DFT results

Within DD-PBE0 on HSE06 geometries, O on N's site next to a vacancy of B in BN [F-43m] (charge 0, spin 1, about C3v symmetry, nucleus: B with 4 N at 1.56 Å, 2.89 Å from the atom with the most spin, mean of 3 alike) is found to have an isotropic ¹¹B hyperfine coupling constant of -1.02 MHz, an A_dip(¹¹B) (A∥ = A_iso + 2A_dip) of 0.38 MHz, an e²qQ/h for ¹¹B of -0.04 MHz and an atomic spin population (Voronoi partitioning) of -0.002 electrons.